DFT results

Within r2SCAN+rVV10, orthorhombic VWTe$_{4}$ (space group Cmm2) is found to have an atomic volume of 25.9 Å3/atom.
Within rVV10, C4O6 (space group P21/c) is found to have an atomic volume of 11.1 Å3/atom.